## a-O66.67Te33.33, substitutional N impurity at the O site, avg. over sites
HSE06 hybrid DFT results
remark: this method missed its lab check; a learned potential made the glass; only 3 of 6 sites gave a value
vertical level above valence band (charge +1 to 0): 3.59 eV
vertical level below conduction band (charge +1 to 0): 0.31 eV
vertical level above valence band (charge 0 to +1): 0.05 eV
vertical level below conduction band (charge 0 to +1): 3.86 eV

## amorphous Ta2O5, O vacancy, mean over sites
HSE06 hybrid DFT results
remark: this method missed its lab check; a learned potential made the glass
vertical level above valence band (charge +1 to +2): 3.25 eV
vertical level below conduction band (charge +1 to +2): 1.65 eV
vertical level above valence band (charge 0 to +1): 2.79 eV
vertical level below conduction band (charge 0 to +1): 2.11 eV
vertical level above valence band (charge -1 to 0): 3.49 eV
vertical level below conduction band (charge -1 to 0): 1.42 eV

## a-O66.67Hf33.33, substitutional Se impurity at the O site, avg. over sites
HSE06 hybrid DFT results
remark: this method missed its lab check; a learned potential made the glass
vertical level above valence band (charge +2 to +1): 5.09 eV
vertical level below conduction band (charge +2 to +1): 0.52 eV
vertical level above valence band (charge +1 to +2): 0.69 eV
vertical level below conduction band (charge +1 to +2): 4.92 eV
vertical level above valence band (charge +1 to 0): 3.39 eV
vertical level below conduction band (charge +1 to 0): 2.22 eV

## a-O45.45Hf18.18Si18.18N18.18, substitutional Pt impurity at the Si site, avg. over sites
HSE06 hybrid DFT results
remark: this method missed its lab check in oxides; a learned potential made the glass; often inside a band
vertical level above valence band (charge -2 to -3): 4.79 eV
vertical level below conduction band (charge -2 to -3): -0.33 eV

## amorphous Si3N4, Cr on Si's site, mean over sites
HSE06 hybrid DFT results
remark: this method missed its lab check in oxides; a learned potential made the glass
vertical level above valence band (charge 0 to -1): 2.73 eV
vertical level below conduction band (charge 0 to -1): 1.48 eV
vertical level above valence band (charge -1 to 0): 0.84 eV
vertical level below conduction band (charge -1 to 0): 3.37 eV
vertical level above valence band (charge -2 to -1): 2.27 eV
vertical level below conduction band (charge -2 to -1): 1.95 eV

## amorphous SiO2, Ce on Si's site, mean over sites
HSE06 hybrid DFT results
remark: this method missed its lab check; a learned potential made the glass; HSE06 spreads holes too much in silica
vertical level above valence band (charge +1 to 0): 2.47 eV
vertical level below conduction band (charge +1 to 0): 5.02 eV
vertical level above valence band (charge 0 to -1): 5.93 eV
vertical level below conduction band (charge 0 to -1): 1.56 eV
vertical level above valence band (charge -1 to 0): 3.29 eV
vertical level below conduction band (charge -1 to 0): 4.21 eV

## amorphous ZrO2, interstitial Ru, mean over sites
HSE06 hybrid DFT results
remark: this method missed its lab check; a learned potential made the glass
vertical level above valence band (charge +1 to 0): 4.56 eV
vertical level below conduction band (charge +1 to 0): 0.60 eV
vertical level above valence band (charge 0 to +1): 2.51 eV
vertical level below conduction band (charge 0 to +1): 2.69 eV

## a-Si40N40O20, substitutional Pt impurity at the Si site, avg. over sites
HSE06 hybrid DFT results
remark: this method missed its lab check in oxides; a learned potential made the glass
vertical level above valence band (charge -2 to -1): 1.44 eV
vertical level below conduction band (charge -2 to -1): 3.15 eV

## a-O60Al40, interstitial O, avg. over sites
HSE06 hybrid DFT results
remark: this method missed its lab check; a learned potential made the glass
vertical level above valence band (charge +1 to 0): 3.05 eV
vertical level below conduction band (charge +1 to 0): 2.41 eV
vertical level above valence band (charge -1 to -2): 4.12 eV
vertical level below conduction band (charge -1 to -2): 1.34 eV

## a-O63.64Zr18.18Al18.18, substitutional P impurity at the O site, avg. over sites
HSE06 hybrid DFT results
remark: this method missed its lab check; a learned potential made the glass; only 2 of 6 sites gave a value
vertical level above valence band (charge +1 to 0): 5.01 eV
vertical level below conduction band (charge +1 to 0): 0.34 eV

## amorphous Al2SiO5, C on O's site, mean over sites
HSE06 hybrid DFT results
remark: this method missed its lab check; a learned potential made the glass; HSE06 spreads holes too much in silica
vertical level above valence band (charge 0 to -1): 5.30 eV
vertical level below conduction band (charge 0 to -1): 0.39 eV
vertical level above valence band (charge -1 to 0): 0.97 eV
vertical level below conduction band (charge -1 to 0): 4.78 eV
vertical level above valence band (charge -1 to -2): 5.46 eV
vertical level below conduction band (charge -1 to -2): 0.28 eV

## a-O75W25, substitutional Ti impurity at the W site, avg. over sites
HSE06 hybrid DFT results
remark: this method missed its lab check; a learned potential made the glass; only 1 of 6 sites gave a value
vertical level above valence band (charge -1 to 0): -0.25 eV
vertical level below conduction band (charge -1 to 0): 4.10 eV